DFT results

IrH(CO)3 adsorbed on Al/Ir-terminated IrAl(110) by rev-vdW-DF2 (remark: some starts fell apart, so it may be short-lived) => r(Ir–H) within the adsorbate 1.94 Å